At the r2SCAN+SOC level, neutral Taᵢ in cubic Cs₂TaBr₆ (Fm3̄m, No. 225) (36-atom cell) shows a N(E) within ~0.4 eV of EF of 0.534 states/eV per atom.
According to DFT-HSE06, hexagonal VIrCo (P6₃/mmc, No. 194) has a N(E) within ~0.4 eV of EF of 0.473 states/eV per atom.
At the DFT-r2SCAN level, Mn substituting for Al in Ta2AlC MAX phase (P63/mmc) (25% Mn) shows a N(E) within ~0.4 eV of EF of 0.344 states/eV per atom.
According to DFT-HSE06, monoclinic Pd₈CdAu₇Bi₂ (Cm, No. 8) has a N(E) within ~0.4 eV of EF of 0.295 states/eV per atom.
At the DFT-HSE06 level, Zr substituting for Ta (14-fold site) in Ta4Mo3 (I4/mmm) (1 in 20) shows a N(E) within ~0.4 eV of EF of 0.794 states/eV per atom.
At the DFT-r2SCAN level, Nb4GaGe (P4/mcc) shows a N(E) within ~0.4 eV of EF of 0.653 states/eV per atom.
According to DFT-PBEsol, Zr substituting for Hf in HfMn4In (F-43m) (1 in 4) has a N(E) within ~0.4 eV of EF of 1.278 states/eV per atom, a near-EF spin polarization of 21.44 %, a net spin magnetisation per cell of 6.808 μB and a largest on-site spin moment of 0.704 μB.
At the r2SCAN+SOC level, Ge_Si (next to 3 Mo and 3 Ti) in trigonal Ti₅MoC₄Si₂ (P3m1, No. 156) (1 in 8) shows a N(E) within ~0.4 eV of EF of 0.305 states/eV per atom.
At the optPBE-vdW level, a neutral Mg-on-Ba antisite in BaSrMg2Si2 (P4mm) (24-atom cell) shows a N(E) within ~0.4 eV of EF of 0.179 states/eV per atom.
According to r2SCAN+SOC, Li_Zn in hexagonal SrAu₃Zn₂ (P6/mmm, No. 191) (16.7% Li) has a N(E) within ~0.4 eV of EF of 0.385 states/eV per atom.
At the DFT-HSE06 level, orthorhombic Ti₃Co₂IrRh₃Al₃ (Imm2, No. 44) shows a N(E) within ~0.4 eV of EF of 0.243 states/eV per atom and a ΔE_mix vs. I4̄m2 TiIrRhAl and I4̄m2 TiCoRhAl of 132.0 meV per atom.
According to r2SCAN+SOC, Pb substituting for In (site 1 of 5) in Cu11In9 (P2/m) (1 in 18) has a N(E) within ~0.4 eV of EF of 0.245 states/eV per atom.